At the MACE-MPA-0 (machine-learned potential) level, W$_{2}$NbMo$_{5}$ [C2/m] shows a volume of 16 Å³/atom.